Relaxed structures from a DFT study of Zr on Si's site near the interface of Hf0.5Zr0.5O2/SiO2 on Si(001)

They can include metastable forms and reference structures, such as a clean host or a free molecule. Learned potentials proposed many of the starting structures, and made any amorphous part.

A periodic cell (H8Hf34O260Si243Zr33), relaxed in HSE06:
578
Lattice="10.8885 10.8885 0 -10.8885 10.8885 0 1.0861 -0.355 38.0228" pbc="T T T"
O -7.864 8.243 -0.003
O -2.56 8.12 0.23
O -8.036 13.61 0.177
O -2.568 18.999 0.228
Si -1.409 9.265 0.278
O 2.857 13.601 0.298
Si -6.85 14.724 0.306
Si -1.431 20.157 0.282
Si 1.6 1.715 0.439
Si 2.015 7.049 0.393
Si 1.999 17.929 0.399
Si -3.676 6.974 0.499
Si -6.784 9.38 0.459
Si 4.103 9.393 0.465
Si 1.585 12.605 0.494
Si -3.685 17.858 0.513
Si -3.376 12.678 0.603
Si 7.476 12.698 0.623
Si 4.004 14.735 0.551
Si -1.724 3.567 0.653
Si -1.713 14.46 0.654
Si 0.247 8.136 1.569
Si -8.06 10.936 1.65
Si 0.238 19.034 1.566
Si 3.03 5.451 1.733
Si -2.402 10.896 1.737
Si 2.824 10.928 1.678
Si 8.465 10.903 1.731
Si -5.216 13.657 1.684
Si -2.589 5.385 1.826
Si -5.251 8.18 1.766
Si 5.634 8.185 1.77
Si 5.677 13.645 1.799
Si -2.586 16.273 1.828
Si 2.965 16.375 1.842
Si 0.099 2.751 1.87
Si 0.084 13.647 1.909
Si -1.105 6.789 3.017
Si -9.366 9.53 3.022
Si 1.522 9.516 3.036
Si -6.619 12.261 3.004
Si -1.109 17.681 3.021
Si 1.558 4.151 3.082
Si 4.339 6.792 3.147
Si -3.855 9.562 3.066
Si 7.027 9.566 3.072
Si 4.257 12.237 3.06
Si 1.517 15.041 3.149
Si -1.114 1.289 3.208
Si -3.949 4.119 3.226
Si -6.551 6.821 3.18
Si -1.12 12.171 3.23
Si -3.971 14.991 3.181
Si -7.984 8.206 4.426
Si -2.485 8.16 4.393
Si 2.91 8.177 4.414
Si -5.26 10.909 4.405
Si 5.628 10.892 4.434
Si -7.964 13.624 4.396
Si 2.913 13.623 4.43
Si -2.489 19.051 4.393
Si -2.529 2.706 4.476
Si 0.212 5.481 4.457
Si -10.642 10.833 4.513
Si 0.25 10.827 4.525
Si -2.552 13.593 4.465
Si 0.18 16.382 4.494
Si -5.253 5.475 4.58
Si -5.251 16.35 4.558
Si -1.148 4.089 5.803
Si 4.245 4.077 5.822
Si -3.833 6.84 5.835
Si 1.564 6.835 5.801
Si 7.051 6.83 5.824
Si -1.159 9.491 5.82
Si 4.279 9.525 5.798
Si -6.607 9.552 5.792
Si -3.916 12.247 5.803
Si 6.981 12.248 5.808
Si -9.289 12.257 5.803
Si 1.593 12.251 5.824
Si -1.179 14.976 5.811
Si 4.245 14.969 5.837
Si 1.56 17.736 5.809
Si -1.158 20.383 5.816
Si -2.532 10.884 7.134
Si 8.361 10.882 7.137
Si 0.216 2.724 7.157
Si -2.497 5.447 7.186
Si 2.906 5.466 7.157
Si -5.232 8.195 7.163
Si 0.203 8.152 7.184
Si 5.658 8.179 7.166
Si -7.943 10.912 7.184
Si 2.946 10.898 7.187
Si -5.26 13.615 7.161
Si 0.201 13.614 7.159
Si 5.634 13.614 7.163
Si -2.512 16.336 7.195
Si 2.901 16.362 7.161
Si 0.2 19.048 7.19
Si -1.174 1.359 8.493
Si -3.891 4.08 8.515
Si 1.561 4.111 8.512
Si -6.599 6.811 8.509
Si 4.29 6.801 8.514
Si -9.323 9.531 8.517
Si 1.565 9.523 8.519
Si 7.024 9.542 8.522
Si -3.866 9.55 8.523
Si -1.182 12.248 8.497
Si -6.581 12.27 8.547
Si 4.309 12.264 8.544
Si -3.901 14.968 8.522
Si 1.552 15.002 8.511
Si -1.147 6.805 8.557
Si -1.152 17.694 8.557
Si 0.163 10.867 9.845
Si 11.054 10.868 9.848
Si 2.952 2.786 9.861
Si -5.245 5.445 9.875
Si 0.209 5.44 9.902
Si 5.641 5.442 9.886
Si -7.942 8.182 9.874
Si -2.525 8.179 9.893
Si 2.949 8.178 9.876
Si 8.362 8.176 9.899
Si -5.199 10.915 9.889
Si 5.691 10.91 9.886
Si -2.548 13.595 9.874
Si 8.346 13.594 9.869
Si 2.947 13.671 9.853
Si 0.203 16.33 9.905
Si 1.56 1.378 11.088
Si 1.556 12.266 11.086
Si -1.205 4.082 11.206
Si -3.906 6.818 11.227
Si 1.583 6.819 11.233
Si 6.983 6.815 11.237
Si -6.538 9.533 11.211
Si 4.353 9.533 11.212
Si -1.21 14.973 11.213
Si 1.58 17.71 11.232
Si 4.312 4.105 11.295
Si -1.187 9.539 11.279
Si 9.702 9.538 11.281
Si -3.867 12.249 11.306
Si 7.025 12.246 11.3
Si 4.311 14.993 11.282
Si 0.173 2.654 12.443
Si -7.923 10.973 12.413
Si 2.964 10.973 12.412
Si 0.168 13.541 12.445
Si -2.553 5.465 12.573
Si 2.963 5.52 12.622
Si -5.211 8.179 12.642
Si 0.217 8.175 12.587
Si 5.68 8.184 12.647
Si -2.556 16.351 12.591
Si 2.961 16.405 12.617
Si 0.216 19.063 12.593
Si -2.562 10.85 12.71
Si 8.329 10.851 12.711
Si -5.214 13.62 12.679
Si 5.673 13.619 12.666
Si 1.529 4.044 13.714
Si 1.527 14.932 13.716
Si -9.223 9.606 13.754
Si 1.665 9.605 13.753
Si -1.164 6.817 13.928
Si -6.613 12.2 13.939
Si -1.107 12.211 13.939
Si 4.276 12.204 13.936
Si 9.787 12.213 13.935
Si -1.161 17.706 13.942
Si -3.88 15.013 14.045
Si 7.01 15.017 14.021
Si -6.639 6.921 14.057
Si 4.251 6.928 14.06
Si -3.891 9.479 14.156
Si 7.004 9.482 14.164
Si 2.621 2.521 15.072
Si 0.043 5.186 15.065
Si 2.619 13.408 15.073
Si 0.042 16.068 15.075
Si 0.563 0.19 15.172
Si -2.165 2.978 15.179
Si -7.61 8.776 15.223
Si 3.279 8.783 15.226
Si -5.793 10.401 15.24
Si 5.097 10.407 15.239
Si 0.559 11.074 15.17
Si -2.166 13.856 15.202
Si -5.035 5.766 15.318
Si 5.851 5.777 15.328
Si -2.654 7.845 15.46
Si 8.242 7.85 15.479
O 1.561 1.403 15.611
O 1.559 12.286 15.605
O -1.05 4.091 15.664
O -1.05 14.972 15.676
O -3.83 6.765 15.773
O 7.063 6.771 15.78
H 0.829 5.815 16.147
H 0.829 16.693 16.16
O 3.058 3.336 16.407
O 3.044 14.214 16.415
O -2.713 13.087 16.536
O 8.158 13.105 16.506
O 0.321 10.255 16.571
H -5.512 10.826 16.641
H 5.373 10.835 16.64
O 0.325 21.143 16.572
O 5.112 5.428 16.736
O 2.501 8.666 16.695
O 5.123 16.275 16.722
O 2.498 19.542 16.691
O -1.974 8.113 16.937
O -1.974 18.996 16.964
Si 1.292 9.371 17.541
Si 1.299 20.259 17.54
O 6.471 14.436 17.937
O -4.409 14.467 17.896
Si 2.588 3.399 17.952
O -0.858 5.934 17.973
Si -3.03 13.631 18.025
Si 7.864 13.619 18.009
Si 2.579 14.278 17.962
O -0.847 16.827 18.005
O 1.069 4.003 18.064
Si 5.311 4.666 18.135
O 1.064 14.89 18.081
Si 5.309 15.537 18.137
Si -1.1 7.523 18.181
O 0.342 8.252 18.214
Si -1.091 18.416 18.207
O 0.347 19.152 18.23
O -1.662 3.495 18.486
O -1.667 14.392 18.504
O 3.825 4.22 18.635
Si -0.388 4.518 18.624
O -8.228 12.807 18.567
O 2.641 12.799 18.58
O 3.82 15.099 18.637
O -8.9 10.272 18.692
O 1.966 10.268 18.705
Si -0.387 15.406 18.651
O 7.492 12.383 18.95
O -3.446 12.439 19.006
O -4.964 5.591 19.299
O 5.937 5.586 19.312
Si -8.816 11.661 19.521
Si 2.054 11.655 19.539
O -1.88 7.769 19.607
O -1.855 18.659 19.644
O 0.567 1.26 19.898
O 0.552 12.144 19.928
O -4.259 10.126 20.003
O 6.677 10.083 19.964
O -0.165 4.769 20.194
Si 7.542 11.441 20.245
O -0.162 15.644 20.224
Si -3.377 11.472 20.284
O 9.132 11.149 20.463
O -1.786 11.167 20.463
Si -4.518 5.235 20.816
Si -4.496 16.104 20.824
O -7.943 11.503 20.863
O 2.932 11.494 20.877
Si -0.495 1.042 21.067
O -3.07 4.588 21.09
Si -0.521 11.925 21.088
O -3.049 15.464 21.097
Si -1.681 8.025 21.199
Si -1.675 18.904 21.241
Hf -4.9 8.839 21.335
Hf 6.013 8.805 21.289
O -4.523 6.714 21.497
O 6.378 6.686 21.522
O -0.487 8.966 21.547
O -5.581 15.064 21.465
O 5.278 15.091 21.459
O 7.067 12.121 21.619
O -0.505 19.859 21.626
O 3.278 5.775 21.678
O -3.82 12.131 21.681
O 3.254 16.68 21.715
Zr -1.164 4.498 21.808
Zr -1.156 15.375 21.84
O -0.84 2.436 21.888
O 4.165 8.248 21.919
O -6.747 8.269 21.902
O -0.859 13.317 21.918
O -3.015 8.611 22.023
O 7.864 8.595 22.042
O -1.553 6.624 22.059
O -1.551 17.501 22.097
O 2.876 3.172 22.178
Si 3.914 4.389 22.215
O 1.565 7.696 22.154
O 2.855 14.064 22.197
Si 3.89 15.285 22.228
O 1.558 18.605 22.212
O 0.151 0.304 22.36
Si 3.029 7.195 22.389
O 0.101 11.172 22.384
Si 3.029 18.109 22.417
O -5.481 10.303 22.624
O 5.445 10.261 22.572
Hf 3.13 11.95 22.79
Hf -7.731 11.955 22.77
O 0.405 4.817 23.147
Zr 0.695 9.229 23.119
O 0.401 15.706 23.186
Zr 0.706 20.148 23.165
Zr -3.292 6.686 23.332
O -8.284 10.006 23.31
O 2.577 9.971 23.258
Zr -3.292 17.548 23.369
Hf 6.596 11.75 23.509
O 4.906 12.841 23.545
Hf -4.3 11.773 23.574
O -6.003 12.836 23.615
O 1.611 1.845 23.735
O 1.58 12.734 23.734
O -4.427 5.073 23.81
O 3.861 4.619 23.869
O -2.031 4.905 23.927
O 3.845 15.502 23.886
O -4.405 15.923 23.866
Hf -0.434 1.577 23.961
Hf -0.45 12.451 23.994
O -2.473 12.897 24.049
O 8.424 12.873 23.982
O -2.019 15.792 23.982
O 3.349 7.21 24.057
O 5.886 7.619 24.091
O -5.002 7.663 24.055
Zr 4.442 9.203 24.108
O 3.363 18.127 24.087
Hf 1.859 3.857 24.174
Zr -6.443 9.239 24.184
Hf 1.847 14.738 24.212
O 0.594 7.838 24.675
O 0.597 18.754 24.734
Zr -0.457 6.042 24.75
O -2.141 7.484 24.787
O -0.245 10.657 24.81
O 10.676 10.668 24.783
Zr -0.445 16.944 24.779
O -2.15 18.361 24.831
O -4.639 10.193 24.94
O 6.257 10.17 24.89
Hf 5.049 5.937 25.029
O 3.702 11.231 25.014
Zr 7.489 14.53 24.967
Hf 5.048 16.853 25.01
Zr -3.366 14.536 25.081
O -7.166 11.226 25.156
O 0.138 3.107 25.264
O 0.132 13.967 25.317
O 1.395 5.495 25.464
O 6.581 12.592 25.5
O 1.401 16.392 25.494
O -4.312 12.608 25.57
Zr 4.55 13.112 25.674
Zr -6.349 13.109 25.764
O 2.715 3.053 25.917
O 2.721 13.903 25.926
O 5.592 14.933 25.911
Hf 2.158 7.325 26.03
O 3.715 8.777 26.017
O -5.294 14.934 25.979
O -7.173 8.788 26.093
Hf 2.164 18.226 26.081
O -4.18 6.326 26.317
O 6.729 6.287 26.376
O 3.767 6.058 26.549
O -1.084 6.04 26.628
O -2.272 9.81 26.574
O 8.668 9.776 26.554
O 3.778 16.952 26.557
Zr 6.869 10.648 26.736
O -1.079 16.913 26.661
O -2.867 3.798 26.833
Hf -2.58 7.646 26.795
Hf 8.328 7.602 26.839
Hf 10.575 10.474 26.831
Zr -4.069 10.688 26.819
O 1.289 9.135 26.879
Hf -0.351 10.446 26.85
Zr 3.029 10.472 26.893
O 1.478 11.679 26.929
O 1.51 0.816 26.956
O -0.893 1.512 27.042
Zr -7.835 10.487 27.001
O -2.886 14.661 26.982
O 1.298 20.042 26.954
O -0.922 12.37 27.149
Hf 0.963 2.761 27.167
Hf 0.963 13.618 27.22
O 4.708 11.747 27.269
O -6.156 11.818 27.409
O -4.367 8.847 27.615
O 6.562 8.834 27.6
Zr -4.346 4.976 27.904
O -0.871 7.992 28.018
Zr -4.362 15.851 27.96
O 1.895 6.867 28.072
O 7.28 12.096 28.14
O 1.912 17.782 28.114
O -0.902 18.831 28.105
O -0.461 3.976 28.223
O -3.593 12.074 28.236
Hf -2.01 2.583 28.307
O -0.461 14.833 28.262
O 2.285 3.744 28.387
O 2.316 14.635 28.387
Zr 3.37 5.478 28.545
O -2.851 6.348 28.516
Hf -1.983 13.425 28.468
O -5.943 14.592 28.522
O 5.005 14.563 28.481
Zr 3.391 16.37 28.551
O -2.834 17.084 28.618
Hf -0.932 5.934 28.76
Hf -0.899 16.772 28.817
O -5.648 6.424 28.909
O 5.206 6.438 28.893
O 2.81 9.659 28.859
O 10.621 10.372 28.919
Zr 0.88 8.535 29.007
O -8.119 9.736 29.004
O -0.222 10.347 28.956
Zr 5.512 12.64 29.119
Zr 0.82 19.435 29.071
O -3.266 3.857 29.343
Zr -5.253 12.818 29.271
Hf 5.756 8.386 29.431
O 0.886 1.898 29.491
Hf -5.048 8.345 29.465
O 0.941 12.788 29.477
O -3.561 14.374 29.502
O 5.327 10.452 29.63
O -5.439 10.493 29.689
O 3.686 12.335 29.919
O -7.126 12.423 29.973
O 0.179 7.003 30.157
O 9.207 12.796 30.231
O 0.183 17.847 30.201
Hf 2.357 2.975 30.295
O -1.604 12.764 30.349
Hf 2.412 13.877 30.311
O 2.9 5.112 30.429
O -3.426 8.27 30.441
O 2.867 16.031 30.42
O 7.354 8.3 30.452
Hf 3.492 10.324 30.583
Hf -7.207 10.399 30.599
Zr 0.038 11.404 30.663
Zr 10.868 11.397 30.667
O -1.284 15.519 30.841
O -1.287 4.748 30.898
O 1.109 9.397 30.93
O 6.164 13.315 30.854
O -6.395 8.516 30.991
O 4.422 8.509 30.976
O 0.79 20.287 30.998
O -5.004 13.395 31.341
Zr 8.072 14.167 31.26
Zr -2.926 14.127 31.506
O 1.952 0.884 31.683
O 2.033 11.776 31.743
O 1.1 3.733 31.771
O 1.123 14.567 31.79
Si -3.104 8.358 32.02
Si 7.699 8.501 32.012
O 3.672 14.344 32.045
O 3.548 3.401 32.13
Si -0.246 4.559 32.11
Si -0.255 15.375 32.069
O -1.62 7.853 32.248
Hf 0.365 7.915 32.208
O -3.759 15.843 32.184
Hf 0.26 18.742 32.237
O 2.462 7.239 32.342
O 9.163 7.957 32.271
O -0.993 10.928 32.335
O 6.827 15.517 32.267
O 2.409 18.117 32.322
O 7.422 10.047 32.398
O 9.746 11.27 32.373
O -3.398 9.874 32.499
Zr 2.591 5.216 32.556
Si -6.034 13.491 32.599
Zr 2.603 16.059 32.559
O 0.414 5.88 32.73
O -4.274 7.44 32.748
O -7.684 9.861 32.748
O -3.035 12.553 32.697
Zr 5.37 13.599 32.714
O 0.353 16.711 32.709
O 6.528 7.644 32.845
O 3.236 9.855 32.807
O 7.546 12.74 32.764
O 4.783 5.979 33.023
Hf -6.847 7.978 33.027
Hf 4.122 8 33.045
Si -2.447 11.092 33.025
Si 8.271 11.29 33.025
O -6.625 12.012 32.951
O 4.717 16.897 33.044
Si -8.142 11.382 33.062
Si 2.834 11.398 33.142
O -1.053 3.623 33.197
Si -4.528 5.849 33.234
Si 6.427 5.982 33.178
O 4.331 12.007 33.153
O -1.065 14.471 33.186
O -5.438 14.19 33.944
O 0.354 8.749 34.009
O 0.296 19.622 34.022
O 1.943 0.786 34.396
O 5.432 14.732 34.36
O 2.499 5.239 34.511
O 1.999 11.739 34.455
O 2.435 16.15 34.508
O -3.575 5.844 34.555
O 8.119 11.088 34.64
O -3.677 16.774 34.601
O -2.562 10.971 34.655
Si -0.87 14.342 34.849
Si -0.845 3.465 34.853
O 3.492 7.642 34.904
O 3.423 18.555 34.904
O 0.666 2.887 35.206
O 0.643 13.796 35.233
O -1.561 7.489 35.333
O 3.519 2.51 35.434
O -1.166 4.941 35.41
Si -0.074 8.172 35.446
O -2.072 13.414 35.361
O 8.833 13.445 35.376
O -1.243 15.815 35.388
O -1.612 18.369 35.35
Si 1.989 1.937 35.548
Si 2.509 6.495 35.531
Si -5.747 13.667 35.472
Si 2.458 17.394 35.538
Si -0.125 19.055 35.463
Si -2.326 6.085 35.565
O -4.65 12.453 35.603
O 6.174 12.681 35.634
Si 1.994 12.888 35.606
O 3.486 13.559 35.587
Si -2.386 16.967 35.578
Si -3.035 12.141 35.661
Si 7.762 12.264 35.692
Si 5.086 13.938 35.711
O 1.008 7.032 35.808
O 0.957 17.92 35.842
O -0.046 9.23 36.709
O -5.431 14.663 36.724
O -0.092 20.132 36.71
O 1.899 1.235 37.004
O 2.91 5.92 36.998
O -2.981 6.031 37.048
O 5.446 14.799 37.028
O 2.885 16.813 36.999
O 1.894 12.159 37.054
O -3.013 16.9 37.074
O -2.713 11.694 37.168
O 8.077 11.768 37.183
H -0.174 3.626 37.337
H -5.059 9.595 37.266
H 5.833 9.625 37.283
H -0.141 14.528 37.35
O 4.104 7.913 38.007
